Relaxed structures from a DFT study of these cases:
- an O vacancy with added 2 H near the interface of Hf0.5Zr0.5O2/SiO2 on Si(001)
- an O vacancy near the interface of Hf0.5Zr0.5O2/SiO2 on Si(001)

They can include metastable forms and reference structures, such as a clean host or a free molecule. Learned potentials proposed many of the starting structures, and made any amorphous part.

A periodic cell (H6Hf17O129Si122Zr16, charge +2), relaxed in r2SCAN:
290
Lattice="10.8885 0 0 0 10.8885 0 1.0861 -0.355 38.0228" pbc="T T T"
O 2.87 2.758 0.089
O 8.334 8.133 0.141
Si 4.053 3.876 0.282
Si 9.473 9.292 0.263
Si 1.622 1.752 0.412
Si 2.023 7.081 0.41
Si 4.115 9.415 0.417
Si 7.224 6.99 0.479
Si 7.53 1.82 0.59
Si 9.195 3.599 0.601
Si 2.845 0.079 1.619
Si 0.25 8.178 1.554
Si 8.499 0.039 1.724
Si 5.684 2.804 1.656
Si 3.051 5.484 1.728
Si 5.651 8.216 1.728
Si 0.123 2.789 1.838
Si 8.325 5.413 1.791
Si 4.279 1.41 2.986
Si 9.79 6.825 3.006
Si 1.539 9.567 3.006
Si 7.04 9.595 3.049
Si 1.57 4.184 3.073
Si 4.361 6.835 3.131
Si 9.801 1.327 3.193
Si 6.937 4.137 3.157
Si 5.637 0.056 4.389
Si 8.36 2.739 4.44
Si 2.935 2.771 4.388
Si 0.222 5.521 4.446
Si 2.923 8.221 4.389
Si 8.408 8.197 4.38
Si 0.265 -0.016 4.504
Si 5.657 5.499 4.541
Si 1.61 1.409 5.803
Si 6.986 1.401 5.787
Si 4.256 4.12 5.811
Si 9.735 4.128 5.784
Si 1.572 6.883 5.789
Si 7.061 6.872 5.819
Si 9.737 9.537 5.805
Si 4.287 9.579 5.773
Si 8.362 0.037 7.125
Si 0.213 2.766 7.146
Si 5.641 2.768 7.149
Si 2.91 5.51 7.146
Si 2.952 0.054 7.175
Si 8.394 5.487 7.178
Si 0.207 8.199 7.174
Si 5.66 8.229 7.151
Si 4.31 1.425 8.537
Si 9.712 1.404 8.493
Si 6.997 4.125 8.518
Si 1.556 4.159 8.507
Si 4.287 6.851 8.508
Si 1.566 9.569 8.519
Si 7.022 9.592 8.518
Si 9.74 6.853 8.552
Si 11.051 0.025 9.851
Si 5.684 0.07 9.884
Si 2.949 2.831 9.855
Si 8.345 2.751 9.877
Si 5.638 5.49 9.881
Si 11.091 5.488 9.902
Si 2.941 8.217 9.881
Si 8.36 8.225 9.895
Si 1.553 1.432 11.098
Si 9.679 4.136 11.223
Si 1.571 6.859 11.249
Si 6.972 6.87 11.242
Si 4.34 9.584 11.216
Si 7.011 1.407 11.307
Si 4.3 4.158 11.299
Si 9.697 9.584 11.289
Si 2.95 0.129 12.425
Si 11.067 2.72 12.468
Si 8.32 5.516 12.595
Si 11.093 8.216 12.607
Si 8.315 0.012 12.715
Si 5.659 2.78 12.679
Si 2.948 5.561 12.652
Si 5.661 8.236 12.657
Si 1.527 4.085 13.793
Si 1.642 9.659 13.777
Si 9.759 1.397 13.938
Si 4.262 1.359 13.951
Si 9.704 6.866 13.965
Si 6.979 4.191 14.05
Si 4.219 6.997 14.086
Si 6.985 9.538 14.179
Si 2.609 2.52 15.128
Si 10.904 5.237 15.114
Si 0.505 0.235 15.172
Si 8.697 3.042 15.195
Si 5.811 5.839 15.338
Si 3.259 8.871 15.274
Si 5.089 10.467 15.269
Si 8.203 7.899 15.488
O 1.537 1.404 15.675
O 9.809 4.143 15.757
O 7.027 6.817 15.832
H 0.777 5.886 16.21
O 8.111 2.25 16.515
O 3.083 3.231 16.525
O 11.097 10.287 16.568
H 5.362 0.018 16.671
O 5.04 5.492 16.751
O 2.494 8.834 16.776
O 8.859 8.166 16.998
Si 1.206 9.461 17.554
O 6.393 3.626 17.92
Si 7.76 2.772 17.988
Si 2.534 3.409 18.025
O 0.993 3.997 18.024
Si 5.225 4.72 18.137
O 9.939 5.974 18.066
Si 9.76 7.583 18.207
O 11.218 8.271 18.226
O 9.125 3.516 18.542
Si 10.432 4.517 18.582
O 3.745 4.296 18.689
O 1.717 10.411 18.778
O 7.303 1.547 18.933
O 2.575 2.017 18.851
O 5.871 5.618 19.344
Si 1.76 0.881 19.639
O 9.046 7.902 19.684
O 11.181 1.506 19.952
O 6.514 10.101 19.994
Si 7.361 0.599 20.212
O 10.75 4.734 20.175
O 8.945 0.363 20.497
Si 6.328 5.23 20.837
Si 9.931 1.587 20.985
O 2.41 0.58 21.117
O 7.809 4.67 21.168
Si 9.199 8.153 21.267
Hf 5.924 8.789 21.304
O 5.296 4.132 21.495
O 6.874 1.283 21.609
O 6.304 6.702 21.554
Zr 9.749 4.56 21.76
O 3.244 5.664 21.754
O 10.323 9.162 21.758
O 4.085 8.192 21.964
H 0.693 0.773 22.126
O 9.377 6.712 22.09
O 7.794 8.648 22.061
O 1.492 7.53 22.237
O 2.869 3.057 22.322
Si 3.915 4.289 22.284
O 10.654 0.868 22.422
Si 2.992 7.093 22.44
O 5.222 10.315 22.566
H 8.767 2.256 22.803
Hf 3.151 0.953 22.907
O 11.288 4.612 23.185
Zr 7.617 6.639 23.338
Zr 0.669 9.031 23.283
O 2.486 9.886 23.374
Hf 6.511 0.8 23.479
O 4.901 1.943 23.623
O 8.569 1.989 23.758
O 6.477 5.011 23.845
O 1.56 1.688 23.917
O 3.882 4.541 23.943
O 8.875 4.84 23.96
O 3.349 7.138 24.113
O 5.899 7.595 24.122
Zr 4.409 9.133 24.162
Hf 1.888 3.759 24.257
Hf 10.545 1.429 24.562
O 8.787 7.353 24.848
O 11.487 7.672 24.799
O 10.726 10.379 24.819
Zr 10.464 5.86 24.878
O 6.198 10.131 24.855
Hf 5.071 5.904 25.043
O 3.709 0.295 25.061
Zr 7.508 3.65 25.055
O 6.74 1.672 25.418
O 11.071 3.174 25.477
O 1.504 5.408 25.494
Zr 4.611 2.178 25.761
O 2.787 2.927 25.993
O 5.635 3.98 25.988
Hf 2.22 7.247 26.109
O 3.749 8.741 26.091
O 6.779 6.181 26.355
O 8.543 9.681 26.4
O 3.844 6.009 26.604
O 9.799 1.297 26.729
O 1.373 0.728 26.804
O 9.893 5.947 26.765
Hf 8.328 7.55 26.831
Zr 6.779 10.547 26.752
O 8.075 3.711 26.93
O 1.352 9.063 26.915
Hf 10.457 10.157 26.895
Zr 2.989 10.455 26.93
O 4.776 0.833 27.332
Hf 1.086 2.68 27.343
O 6.55 8.717 27.599
O 10.021 8.179 27.878
Zr 6.58 4.878 27.98
O 7.308 1.034 28.171
O 1.996 6.871 28.15
Hf 8.912 2.326 28.331
O 10.429 3.766 28.258
O 2.353 3.778 28.417
O 4.991 3.636 28.529
Zr 3.471 5.486 28.632
O 8.109 6.179 28.619
Hf 9.989 5.684 28.867
O 5.332 6.365 28.945
O 2.781 9.743 28.935
O 10.667 10.398 28.917
Zr 0.876 8.493 29.049
Zr 5.678 1.823 29.273
O 1.046 1.834 29.361
O 7.426 3.379 29.397
Hf 5.855 8.319 29.483
O 5.475 10.444 29.689
O 3.804 1.474 29.925
O 11.027 6.911 30.083
O 9.341 1.803 30.242
Hf 2.449 2.941 30.319
O 7.481 8.222 30.437
O 2.956 5.069 30.482
Hf 3.665 10.335 30.585
Zr 10.958 0.483 30.681
O 9.641 4.61 30.772
O 4.445 8.439 30.924
O 0.926 9.319 30.954
O 5.909 2.491 31.29
Zr 7.998 3.213 31.46
O 2.052 0.842 31.647
O 1.103 3.607 31.731
Si 10.648 4.456 32.031
Si 7.787 8.372 32.022
O 3.576 3.33 32.145
O 7.119 4.914 32.094
O 2.452 7.188 32.338
O 9.236 7.779 32.272
Hf 11.222 7.846 32.269
O 9.95 0.104 32.373
O 7.552 9.915 32.408
Si 4.918 2.565 32.598
Zr 2.597 5.148 32.615
O 7.863 1.665 32.651
O 11.298 5.784 32.653
O 3.265 9.812 32.738
O 6.55 7.56 32.792
O 4.358 1.068 32.93
Si 8.471 0.222 33.028
O 4.781 5.919 33.025
Si 2.831 0.458 33.063
O 9.789 3.58 33.117
Hf 4.115 7.933 33.051
Si 6.437 5.907 33.154
O 5.514 3.302 33.914
O 11.222 8.739 33.999
O 1.989 0.772 34.361
O 2.474 5.22 34.544
O 7.26 5.81 34.545
O 8.303 0.076 34.637
Si 10.024 3.434 34.806
O 3.465 7.619 34.881
O 11.554 2.871 35.094
O 3.53 2.546 35.346
O 8.808 2.52 35.296
O 9.701 4.925 35.319
O 9.295 7.474 35.28
Si 2.005 1.95 35.507
Si 5.158 2.802 35.464
Si 8.539 6.061 35.545
Si 10.773 8.17 35.455
O 6.234 1.566 35.59
Si 2.478 6.488 35.567
Si 7.846 1.252 35.662
O 11.857 7.016 35.78
O 5.475 3.825 36.681
O 10.829 9.258 36.672
O 1.908 1.273 36.962
O 2.891 5.925 37.015
O 7.91 6.003 37.029
O 8.204 0.811 37.149
H 5.839 9.63 37.219
H 10.733 3.637 37.268
O 4.112 7.928 37.953

A periodic cell (H6Hf17O129Si122Zr16, charge +2), relaxed in HSE06:
290
Lattice="10.8885 0 0 0 10.8885 0 1.0861 -0.355 38.0228" pbc="T T T"
O 2.88 2.694 0.145
O 8.349 8.079 0.222
Si 4.042 3.83 0.332
Si 9.473 9.248 0.321
Si 1.618 1.704 0.438
Si 2.018 7.032 0.432
Si 4.124 9.354 0.444
Si 7.225 6.95 0.539
Si 7.523 1.777 0.611
Si 9.194 3.542 0.642
Si 2.847 0.021 1.629
Si 0.258 8.126 1.583
Si 8.488 -0.009 1.749
Si 5.685 2.754 1.685
Si 3.038 5.431 1.756
Si 8.33 5.354 1.823
Si 5.651 8.165 1.771
Si 0.124 2.729 1.871
Si 4.288 1.341 2.994
Si 9.806 6.758 3.02
Si 1.556 9.504 3.02
Si 1.577 4.118 3.095
Si 7.05 9.536 3.075
Si 9.808 1.258 3.209
Si 6.948 4.071 3.177
Si 4.368 6.765 3.15
Si 5.645 -0.01 4.397
Si 2.948 2.697 4.39
Si 8.372 2.67 4.444
Si 8.424 8.126 4.384
Si 2.936 8.153 4.394
Si 0.232 5.451 4.456
Si 0.279 10.799 4.507
Si 5.668 5.426 4.552
Si 1.631 1.328 5.798
Si 7.006 1.323 5.781
Si 4.277 4.034 5.809
Si 9.754 4.048 5.779
Si 1.594 6.806 5.784
Si 7.084 6.792 5.814
Si 4.307 9.499 5.769
Si 9.761 9.454 5.801
Si 8.387 -0.044 7.103
Si 0.235 2.683 7.128
Si 5.662 2.679 7.14
Si 2.934 5.428 7.127
Si 5.683 8.145 7.134
Si 2.974 -0.032 7.162
Si 8.418 5.402 7.165
Si 0.233 8.114 7.163
Si 4.343 1.321 8.521
Si 9.743 1.311 8.466
Si 7.028 4.029 8.493
Si 1.59 4.065 8.474
Si 4.318 6.759 8.482
Si 9.778 6.755 8.53
Si 1.598 9.477 8.5
Si 7.055 9.502 8.484
Si 11.082 -0.068 9.817
Si 8.376 2.648 9.842
Si 2.978 2.731 9.813
Si 5.669 5.39 9.84
Si 8.398 8.136 9.844
Si 5.722 -0.041 9.859
Si 11.135 5.385 9.868
Si 2.977 8.122 9.851
Si 1.591 1.331 11.057
Si 4.339 4.041 11.245
Si 9.729 4.02 11.172
Si 1.619 6.753 11.209
Si 7.018 6.773 11.169
Si 4.388 9.465 11.191
Si 9.731 9.486 11.24
Si 7.054 1.294 11.269
Si 3.005 0.035 12.369
Si 11.099 2.598 12.432
Si 8.376 5.424 12.495
Si 11.13 8.115 12.539
Si 5.694 2.663 12.62
Si 3 5.438 12.592
Si 5.718 8.092 12.614
Si 8.356 -0.103 12.675
Si 1.571 3.979 13.724
Si 1.711 9.533 13.686
Si 4.31 1.248 13.915
Si 9.812 1.254 13.912
Si 7.055 4.086 13.919
Si 9.744 6.757 13.88
Si 4.319 6.796 14.041
Si 7.027 9.408 14.122
Si 10.949 5.14 15.03
Si 0.598 0.095 15.107
Si 2.648 2.425 15.066
Si 8.745 2.959 15.084
Si 3.337 8.663 15.12
Si 5.118 10.315 15.195
Si 5.924 5.637 15.32
Si 8.244 7.765 15.409
O 1.587 1.299 15.592
O 9.854 4.045 15.645
O 7.079 6.688 15.808
H 0.792 5.789 16.143
O 8.045 2.287 16.409
O 3.068 3.162 16.468
O 11.264 10.13 16.508
O 2.54 8.467 16.582
H 5.371 10.714 16.612
O 5.301 5.089 16.744
O 8.962 8.044 16.893
Si 1.376 9.222 17.408
Si 7.932 2.631 17.955
Si 2.54 3.301 17.973
O 1.099 4.068 18.06
O 10.01 5.876 18.072
Si 9.848 7.476 18.108
Si 5.351 4.452 18.205
O 11.306 8.159 18.177
O 6.481 3.283 18.286
O 9.264 3.416 18.441
O 2.139 10.117 18.538
Si 10.512 4.447 18.629
O 2.262 1.874 18.667
O 3.849 4.002 18.689
O 7.851 1.233 18.769
O 5.927 5.486 19.338
Si 1.86 0.534 19.428
O 9.108 7.815 19.565
O 11.129 0.481 19.785
O 6.497 10.153 19.903
Si 7.416 0.563 20.125
O 10.697 4.548 20.242
O 2.645 0.522 20.835
Si 6.357 5.25 20.876
Si 10.317 -0.032 21.049
O 8.751 0.236 20.983
H 5.994 2.147 21.064
Si 9.283 8.048 21.134
Hf 6.009 8.796 21.238
O 6.753 1.588 21.271
O 7.84 4.738 21.278
O 10.413 9.218 21.393
O 5.255 4.215 21.538
O 6.26 6.737 21.535
O 3.298 5.959 21.736
Zr 9.813 4.643 21.923
O 7.929 8.546 21.897
O 4.152 8.471 22.003
O 9.561 6.771 22.097
O 2.751 3.358 22.21
O 1.575 7.954 22.224
Si 3.851 4.527 22.274
O 10.967 0.431 22.449
H 10.138 2.773 22.5
Si 3.026 7.374 22.451
Hf 2.862 1.251 22.639
O 5.925 10.105 22.671
O 4.733 1.572 22.979
O 11.342 5.029 23.225
Zr 7.631 6.752 23.343
Zr 0.783 9.422 23.349
Hf 6.499 0.99 23.547
O 2.615 10.186 23.495
O 1.471 2.027 23.85
O 3.84 4.722 23.925
O 6.442 5.195 23.863
O 8.307 2.039 24.021
O 8.857 5.026 23.963
O 3.368 7.364 24.1
Zr 4.561 9.316 24.131
Hf 10.374 1.733 24.186
O 5.937 7.754 24.163
Hf 1.836 3.991 24.307
O 11.477 7.991 24.749
O 8.737 7.541 24.827
O 10.656 -0.157 24.852
Zr 10.425 6.146 24.852
Zr 7.414 3.793 25.042
O 6.126 2.169 25.146
Hf 5.041 6.095 25.097
O 6.13 10.47 25.069
O 3.622 0.83 25.438
O 10.933 3.315 25.386
O 1.407 5.68 25.546
O 3.716 8.986 26.005
O 2.634 3.268 26.061
O 5.54 4.317 26.075
Hf 2.172 7.495 26.117
Zr 4.473 2.487 26.319
O 6.75 6.359 26.393
O 3.769 6.276 26.629
O 8.583 9.782 26.638
O 9.788 6.09 26.708
O 7.92 3.745 26.942
Hf 8.32 7.626 26.893
Hf 10.486 10.542 26.918
O 1.4 0.916 27.029
O 9.889 1.583 27.038
O 1.251 9.242 26.968
Zr 3.001 10.63 26.989
Zr 6.72 10.551 27.002
Hf 0.902 2.848 27.299
O 4.851 0.785 27.562
O 6.499 8.74 27.721
Zr 6.486 4.943 27.962
O 7.34 1.129 28.224
O 1.875 7.012 28.152
O 9.932 7.982 28.2
O 4.989 3.361 28.274
O 10.349 4.01 28.307
Hf 8.856 2.566 28.479
O 2.277 3.85 28.465
Zr 3.248 5.621 28.622
O 7.998 6.203 28.625
Hf 9.928 5.937 28.933
O 5.186 6.327 28.968
O 2.751 9.784 28.999
O 10.573 10.434 28.975
Zr 11.676 8.616 29.124
Zr 5.687 1.773 29.397
O 0.9 1.975 29.479
O 7.28 3.498 29.494
Hf 5.768 8.262 29.58
O 5.476 10.455 29.813
O 3.762 1.52 29.986
O 11.1 6.992 30.24
O 9.238 1.937 30.352
Hf 2.381 2.996 30.354
O 2.963 5.137 30.49
O 7.378 8.157 30.542
Hf 3.62 10.384 30.636
Zr 10.88 0.572 30.723
O 9.553 4.744 30.855
O 4.382 8.466 30.996
O 11.741 9.435 31.018
O 5.837 2.576 31.367
Zr 7.921 3.319 31.543
O 1.982 0.914 31.695
O 1.061 3.758 31.748
Si 10.584 4.561 32.083
Si 7.729 8.44 32.098
O 3.497 3.407 32.198
O 7.068 5.012 32.187
O 9.192 7.891 32.336
Hf 11.179 7.92 32.312
O 9.885 0.208 32.409
O 2.404 7.26 32.403
O 7.499 10.005 32.379
Zr 2.524 5.231 32.624
O 7.792 1.756 32.711
Si 4.833 2.643 32.658
O 11.238 5.866 32.749
O 3.218 9.882 32.774
O 6.515 7.661 32.933
Si 8.401 0.305 33.042
O 4.282 1.145 32.984
Si 2.765 0.522 33.098
O 4.743 6.013 33.088
Hf 4.06 7.998 33.136
O 9.77 3.633 33.166
Si 6.39 5.999 33.247
O 5.439 3.357 33.979
O 11.188 8.769 34.077
O 1.933 0.809 34.404
O 2.451 5.258 34.549
O 8.227 0.101 34.644
O 7.209 5.862 34.634
Si 9.996 3.456 34.847
O 3.413 7.661 34.957
O 11.522 2.9 35.162
O 8.797 2.519 35.331
O 3.488 2.562 35.419
O 9.649 4.929 35.385
O 9.268 7.483 35.357
Si 5.112 2.823 35.514
Si 10.749 8.173 35.512
O 6.202 1.601 35.627
Si 1.964 1.968 35.559
Si 8.505 6.077 35.611
Si 2.443 6.497 35.6
Si 7.81 1.271 35.685
O 11.825 7.013 35.837
O 5.441 3.822 36.747
O 10.812 9.241 36.745
O 1.887 1.262 37.003
O 2.863 5.902 37.035
O 7.884 5.993 37.096
O 8.174 0.807 37.166
H 5.855 9.559 37.248
H 10.734 3.59 37.317
O 4.126 7.864 37.998

A periodic cell (H6Hf17O129Si122Zr16), relaxed in HSE06:
290
Lattice="10.8885 0 0 0 10.8885 0 1.0861 -0.355 38.0228" pbc="T T T"
O 2.867 2.708 0.16
O 8.332 8.098 0.224
Si 4.038 3.837 0.298
Si 9.469 9.255 0.28
Si 1.603 1.715 0.42
Si 2.014 7.045 0.383
Si 4.117 9.38 0.446
Si 7.209 6.961 0.507
Si 7.512 1.785 0.585
Si 9.182 3.557 0.633
Si 2.832 0.04 1.632
Si 0.25 8.133 1.555
Si 8.484 0.001 1.724
Si 5.676 2.765 1.669
Si 3.029 5.446 1.724
Si 8.31 5.369 1.811
Si 5.642 8.176 1.761
Si 0.11 2.74 1.862
Si 4.277 1.361 2.992
Si 9.793 6.775 3.006
Si 1.537 9.512 3.012
Si 1.568 4.137 3.078
Si 4.348 6.779 3.137
Si 7.043 9.552 3.062
Si 9.79 1.271 3.201
Si 6.931 4.085 3.171
Si 5.635 0.004 4.394
Si 2.934 2.719 4.388
Si 8.356 2.683 4.445
Si 0.219 5.465 4.447
Si 8.413 8.143 4.38
Si 2.92 8.166 4.393
Si 5.648 5.443 4.547
Si 0.261 10.812 4.505
Si 1.613 1.347 5.797
Si 6.99 1.338 5.79
Si 4.258 4.055 5.816
Si 9.74 4.064 5.782
Si 1.576 6.819 5.789
Si 7.066 6.811 5.814
Si 4.293 9.516 5.771
Si 9.743 9.471 5.808
Si 8.368 -0.031 7.122
Si 0.219 2.7 7.14
Si 5.645 2.7 7.148
Si 2.914 5.445 7.144
Si 5.668 8.163 7.146
Si 2.958 -0.011 7.167
Si 8.399 5.42 7.17
Si 0.215 8.129 7.173
Si 4.323 1.346 8.532
Si 9.724 1.33 8.485
Si 7.009 4.05 8.508
Si 1.568 4.083 8.499
Si 4.301 6.779 8.5
Si 9.755 6.773 8.544
Si 1.58 9.498 8.509
Si 7.035 9.516 8.512
Si 11.064 -0.054 9.837
Si 2.961 2.75 9.842
Si 5.702 -0.009 9.879
Si 8.356 2.672 9.864
Si 5.654 5.411 9.867
Si 11.104 5.406 9.896
Si 2.959 8.148 9.867
Si 8.377 8.143 9.88
Si 1.57 1.346 11.082
Si 9.694 4.044 11.212
Si 1.594 6.783 11.226
Si 7 6.778 11.222
Si 4.365 9.5 11.211
Si 7.035 1.323 11.3
Si 4.323 4.066 11.278
Si 9.714 9.5 11.272
Si 2.975 0.051 12.41
Si 11.073 2.615 12.452
Si 8.34 5.421 12.581
Si 2.974 5.475 12.611
Si 5.699 8.14 12.635
Si 11.114 8.132 12.582
Si 8.339 -0.081 12.705
Si 5.681 2.692 12.667
Si 1.544 4.004 13.73
Si 1.681 9.561 13.745
Si 4.286 1.272 13.943
Si 9.797 1.272 13.943
Si 9.735 6.771 13.934
Si 7.014 4.084 14.04
Si 4.279 6.869 14.046
Si 7.017 9.433 14.164
Si 2.632 2.476 15.088
Si 10.932 5.136 15.078
Si 0.578 0.127 15.177
Si 8.725 2.919 15.189
Si 3.3 8.714 15.199
Si 5.104 10.349 15.234
Si 5.859 5.726 15.347
Si 8.256 7.797 15.478
O 1.57 1.348 15.597
O 9.835 4.039 15.669
O 7.07 6.726 15.79
H 0.804 5.761 16.181
O 8.16 2.144 16.512
O 3.034 3.259 16.452
H 5.372 -0.118 16.638
O 11.266 10.199 16.587
O 2.515 8.552 16.659
O 5.111 5.38 16.755
O 8.953 8.047 16.953
Si 1.354 9.294 17.536
O 6.442 3.497 17.883
Si 7.828 2.675 18.003
Si 2.555 3.333 17.995
O 1.042 3.956 18.105
O 10.046 5.895 18.082
Si 5.296 4.6 18.151
Si 9.82 7.493 18.219
O 11.27 8.209 18.238
O 9.178 3.462 18.477
O 2.566 1.867 18.641
O 3.809 4.152 18.658
Si 10.472 4.446 18.681
O 2.121 10.167 18.666
O 7.413 1.464 18.965
O 5.947 5.497 19.334
Si 2.033 0.646 19.54
O 9.042 7.782 19.637
O 11.354 0.898 19.837
O 6.417 10.043 19.917
O 8.967 -0.118 20.242
Si 7.425 0.414 20.178
O 10.687 4.595 20.273
O 2.852 0.593 20.924
Si 10.12 0.851 20.852
H 9.524 2.21 20.876
Si 6.356 5.209 20.874
O 7.805 4.591 21.225
Si 9.183 8.083 21.224
Hf 5.909 8.815 21.346
O 5.238 4.198 21.511
O 6.311 6.704 21.521
O 7.129 1.08 21.617
O 10.362 9.03 21.628
O 3.209 5.816 21.74
Zr 9.731 4.564 21.933
O 4.076 8.283 21.965
O 7.813 8.63 22.009
O 9.311 6.674 22.09
O 2.794 3.209 22.237
Si 3.846 4.424 22.265
O 1.494 7.762 22.256
O 10.597 0.507 22.368
Si 2.949 7.233 22.459
O 5.334 10.324 22.61
H 10.465 2.94 22.696
Hf 3.108 1.096 22.817
O 11.337 5.079 23.197
Zr 11.515 9.326 23.204
O 2.51 10.043 23.323
Zr 7.572 6.713 23.363
Hf 6.564 0.89 23.521
O 4.884 1.99 23.57
O 1.542 1.815 23.786
O 8.377 2.076 23.947
O 3.805 4.646 23.916
O 6.455 5.091 23.865
O 8.855 4.969 24.002
Hf 10.381 1.61 24.106
O 3.314 7.258 24.122
O 5.848 7.677 24.074
Hf 1.761 3.878 24.187
Zr 4.398 9.263 24.169
O 11.463 7.919 24.749
Zr 10.431 6.125 24.809
O 8.703 7.529 24.835
O 10.665 10.621 24.808
O 6.237 10.217 24.902
Zr 7.486 3.686 25.047
Hf 5.014 5.984 25.031
O 3.706 0.382 25.095
O 10.985 3.203 25.318
O 6.572 1.743 25.526
O 1.376 5.55 25.551
Zr 4.521 2.268 25.721
O 2.686 3.069 25.917
O 5.571 4.078 25.967
Hf 2.148 7.376 26.087
O 3.697 8.846 26.09
O 6.691 6.333 26.368
O 3.771 6.112 26.583
O 8.607 9.82 26.576
O 9.766 6.078 26.689
Zr 6.807 -0.19 26.781
Hf 8.287 7.647 26.844
O 1.449 0.846 26.915
O 7.976 3.804 26.947
Hf 10.525 10.476 26.852
O 9.918 1.526 27.026
O 1.273 9.181 26.958
Zr 3.012 10.542 26.974
Hf 0.944 2.795 27.208
O 4.699 0.971 27.369
O 6.512 8.866 27.612
Zr 6.499 4.987 27.939
O 1.915 6.949 28.136
O 9.952 8.001 28.112
O 7.264 1.198 28.202
O 10.379 3.974 28.255
Hf 8.872 2.548 28.419
O 2.256 3.826 28.383
O 4.916 3.738 28.518
Zr 3.365 5.539 28.57
O 8.007 6.236 28.613
Hf 9.941 5.92 28.819
O 5.21 6.466 28.919
O 10.61 10.404 28.932
O 2.763 9.786 28.958
Zr 11.703 8.569 29.062
Zr 5.605 1.949 29.243
O 0.912 1.93 29.421
O 7.306 3.509 29.455
Hf 5.783 8.393 29.455
O 5.411 10.526 29.684
O 3.741 1.562 29.947
O 11.057 6.981 30.191
O 9.247 1.913 30.311
Hf 2.357 3.014 30.272
O 2.9 5.136 30.448
O 7.386 8.267 30.453
Hf 3.628 10.424 30.589
Zr 10.883 0.547 30.653
O 9.55 4.697 30.83
O 4.433 8.539 30.97
O 11.762 9.407 30.971
O 5.847 2.555 31.313
Zr 7.921 3.291 31.465
O 1.973 0.9 31.666
O 1.061 3.727 31.729
Si 10.586 4.537 32.047
Si 7.72 8.464 32.017
O 3.508 3.418 32.141
O 7.085 4.983 32.165
Hf 11.163 7.905 32.227
O 2.408 7.254 32.332
O 9.178 7.904 32.281
O 9.886 0.175 32.364
O 7.476 10.011 32.388
Zr 2.52 5.223 32.549
Si 4.835 2.64 32.59
O 7.813 1.763 32.703
O 11.238 5.855 32.698
O 6.524 7.648 32.846
O 3.217 9.883 32.766
Si 8.413 0.304 33.005
O 4.269 1.154 32.952
O 4.754 6.007 33.039
Hf 4.067 8 33.031
Si 2.756 0.518 33.06
O 9.797 3.629 33.169
Si 6.399 5.999 33.183
O 5.431 3.342 33.935
O 11.19 8.745 34.024
O 1.935 0.821 34.38
O 2.454 5.263 34.502
O 8.264 0.112 34.623
O 7.207 5.884 34.594
Si 10.005 3.467 34.825
O 3.431 7.673 34.895
O 11.526 2.91 35.18
O 8.813 2.534 35.346
O 9.276 7.485 35.346
O 3.496 2.555 35.423
O 9.645 4.934 35.385
Si 1.968 1.971 35.533
Si 5.119 2.818 35.463
Si 2.467 6.513 35.528
Si 10.765 8.166 35.458
Si 7.826 1.278 35.65
O 6.216 1.604 35.602
Si 8.498 6.085 35.571
O 11.848 7.026 35.822
O 5.441 3.807 36.719
O 10.809 9.235 36.71
O 1.887 1.264 36.989
O 2.893 5.929 36.983
O 8.164 0.813 37.148
O 7.872 6.013 37.066
H 10.739 3.617 37.32
H 5.854 9.597 37.26
O 4.118 7.897 37.996
